Within r2SCAN+rVV10 shifted to the HSE06 gap, CsHTe (Amm2) is found to have a refractive index na at 589 nm of 2.98, a nb(589 nm) of 2.01 and a refractive index at 589 nm for light polarized along c of 1.98.
B2SO6 (Ibam, #72) was studied in r2SCAN shifted to the HSE06 gap, where its refractive index na at 589 nm equals 1.65, its nb(589 nm) equals 1.66 and its refractive index at 589 nm for light polarized along c equals 1.65.
Within r2SCAN+rVV10 shifted to the HSE06 gap, C3H7ClN8 (P-1, #2) is found to have a RI at 589 nm (vibration direction 25° from b) of 1.54, a refractive index for 589 nm light polarised at an angle of 30° to the a-axis of 1.85 and a n (λ = 589 nm, E at 26° to c) of 1.94.
Within r2SCAN shifted to the HSE06 gap with spin–orbit coupling, Ba2PoF2 (I4/mmm, #139) is found to have a refractive index for 589 nm light polarised normal to the c axis of 2.42 and a refractive index at 589 nm for light polarized along c of 2.19.
Ca11GaP9 (Iba2, #45) was studied in r2SCAN shifted to the HSE06 gap, where its refractive index na at 589 nm equals 3.37, its nb(589 nm) equals 3.43 and its refractive index at 589 nm for light polarized along c equals 3.44.
AgGaGeS4 (AGGS) (I-4, #82) was studied in r2SCAN shifted to the HSE06 gap, where its refractive index for 589 nm light polarised normal to the c axis equals 2.53 and its refractive index at 589 nm for light polarized along c equals 2.47.
Within r2SCAN shifted to the HSE06 gap, Ba3Lu2UO9 (P-3m1) is found to have a refractive index for 589 nm light polarised normal to the c axis of 2.03 and a refractive index at 589 nm for light polarized along c of 2.04.
Within r2SCAN+rVV10 shifted to the HSE06 gap, C6H8N10O10 (P-1, #2) is found to have a n (λ = 589 nm, E at 50° to c) of 1.61, a RI at 589 nm (vibration direction 23° from b) of 2.04 and a refractive index for 589 nm light polarised at an angle of 46° to the a-axis of 2.14.
Within r2SCAN shifted to the HSE06 gap, LiCe2CuO2Te2 (P-4m2, #115) is found to have a refractive index for 589 nm light polarised normal to the c axis of 2.57 and a refractive index at 589 nm for light polarized along c of 2.52.
ZnSe (zinc selenide) (R3m, #160) was studied in r2SCAN shifted to the HSE06 gap, where its refractive index for 589 nm light polarised normal to the c axis equals 2.61 and its refractive index at 589 nm for light polarized along c equals 2.62. When ZnSe (F-43m) is measured, the refractive index is 2.4 (at 2500 nm). When ZnSe (cubic, F-43m) is measured, the refractive index is 2.6 (single crystal, at 633 nm).
Sr4SbAsI2 (P2/m, #10) was studied in r2SCAN+rVV10 shifted to the HSE06 gap, where its refractive index n for 589 nm light polarised normal to (001) equals 2.73, its nb(589 nm) equals 2.86 and its refractive index na at 589 nm equals 2.95.
MnInSnCl5 (C2/c, #15) was studied in r2SCAN+U+rVV10 shifted to the HSE06 gap, where its 589 nm index of refraction with vibration direction nearly normal to (001) equals 2.02, its refractive index for 589 nm light polarised at an angle of 5° to the a-axis equals 2.05 and its nb(589 nm) equals 2.07.
Cu6NbVTe8 (P-42m) was studied in r2SCAN+rVV10 shifted to the HSE06 gap, where its refractive index for 589 nm light polarised normal to the c axis equals 4.31 and its refractive index at 589 nm for light polarized along c equals 4.58.
Within r2SCAN+U shifted to the HSE06 gap, FrCrF6 (C2/m, #12) is found to have a nb(589 nm) of 1.67, a n (λ = 589 nm, E at 6° to c) of 1.68 and a n(589 nm) nearly ⊥ bc of 1.71.
Bi2FeGaO6 (P1, #1) was studied in r2SCAN+U shifted to the HSE06 gap, where its RI at 589 nm (vibration direction 43° from b) equals 2.28, its RI at 589 nm (vibration direction 48° from b) equals 2.40 and its n (λ = 589 nm, E at 44° to c) equals 2.40.
Within r2SCAN shifted to the HSE06 gap, MgTaNbO6 (P2_12_12, #18) is found to have a refractive index na at 589 nm of 2.18, a nb(589 nm) of 2.14 and a refractive index at 589 nm for light polarized along c of 2.09.
Ba3LuYS6 (R-3c, #167) was studied in r2SCAN+rVV10 shifted to the HSE06 gap, where its refractive index for 589 nm light polarised normal to the c axis equals 2.35 and its refractive index at 589 nm for light polarized along c equals 2.51.
AgAuCl6 (C2/m) was studied in r2SCAN+rVV10 shifted to the HSE06 gap, where its nb(589 nm) equals 2.14, its refractive index n for 589 nm light polarised normal to (001) equals 2.22 and its refractive index na at 589 nm equals 3.35.
C8H10 (P2_1/c, #14) was studied in r2SCAN+rVV10 shifted to the HSE06 gap, where its nb(589 nm) equals 1.63, its refractive index for 589 nm light polarised at an angle of 5° to the a-axis equals 1.78 and its 589 nm index of refraction with vibration direction nearly normal to (001) equals 1.88.
Within r2SCAN shifted to the HSE06 gap, LiCu(SO4)(OH) (P2_1/m, #11) is found to have a n (λ = 589 nm, E at 42° to c) of 1.56, a refractive index for 589 nm light polarised at an angle of 37° to the a-axis of 1.63 and a nb(589 nm) of 1.65.
CsSm2CuS4 (Cmcm, #63) was studied in r2SCAN+rVV10 shifted to the HSE06 gap, where its refractive index na at 589 nm equals 2.58, its nb(589 nm) equals 2.45 and its refractive index at 589 nm for light polarized along c equals 2.65.
Mg14CrVO16 (Pmmm) was studied in r2SCAN+U shifted to the HSE06 gap, where its refractive index na at 589 nm equals 1.78, its nb(589 nm) equals 1.74 and its refractive index at 589 nm for light polarized along c equals 1.78.
Within r2SCAN+U shifted to the HSE06 gap, TlAcFe2O6 (Imm2, #44) is found to have a refractive index na at 589 nm of 2.59, a nb(589 nm) of 2.62 and a refractive index at 589 nm for light polarized along c of 2.68.
C11H6N2O (P2_1/c, #14) was studied in r2SCAN+rVV10 shifted to the HSE06 gap, where its refractive index for 589 nm light polarised at an angle of 19° to the a-axis equals 1.61, its nb(589 nm) equals 1.98 and its n (λ = 589 nm, E at 24° to c) equals 2.00.